DFT results

r2SCAN meta-GGA run on low-density amorphous structure of InGaZnO4 at 5.24 grams per cubic centimetre, O atom (bonded to 2 In and 2 Ga; 3.15 Å from the defect) at an O vacancy holding two H (charge +2; as one H on metal and a hydroxyl; the missing O was bonded to 2 Ga and 1 Zn; nearest metals Ga at 1.9 Å, Ga at 1.9 Å, Zn at 2.6 Å, In at 3.6 Å and Ga at 3.8 Å) (remark: such values missed their lab check; a learned potential made the glass) finished: C_Q(¹⁷O) = 3.31 MHz, EFG asymmetry parameter η = 0.86
r²SCAN+rVV10 run on hydroxylated m-HfO2(001) slab with 7.6 bridge-bonded OH per nm² of surface, surface Hf atom (bonded to 6 O, and to N of the adsorbate; 0.9 Å below the adsorbate-free surface's top heavy atom) beside the adsorbed product of the step O-H* + O-Hf(NEtMe)3* → (O)2Hf(NEtMe)2* + HNEtMe (earlier: Hf(NEtMe)4 binds at O-H and loses NEtMe as HNEtMe), coverage 0.95 per nm² (remark: the product may have lower forms) finished: minimum Hf–O bond length = 2.00 angstrom, longest Hf–O bond length = 2.38 angstrom, Hf(surface)-N(adsorbate) bond distance = 2.35 angstrom
HSE06 hybrid DFT run on α-quartz SiO2 (P3221), Fe on Si's site, net spin 3 μB at charge +1 and 4 μB at charge 0 finished: (0/+1) thermodynamic transition level above the valence band edge = 0.53 eV, (0/+1) thermodynamic transition level below the conduction band edge = 7.29 eV
r²SCAN ΔSCF on r²SCAN+rVV10 geometries run on H–Si(100)(2×1) with one Si–H bond per dimer atom, O atom (in C3H6O2; bonded to C, and to Si of the surface) of reacted EtCOOH (inserted into a surface Si-Si bond), coverage 0.85 per nm² (remark: not checked against measurements; other products may be lower) finished: core-level O 1s binding-energy shift (relative to O bonded to C in gaseous EtCOOH) = -1.69 eV, initial-state part of the O 1s shift (relative to O bonded to C in gaseous EtCOOH) = 0.83 eV, final-state (screening) part of the O 1s shift (relative to O bonded to C in gaseous EtCOOH) = -2.52 eV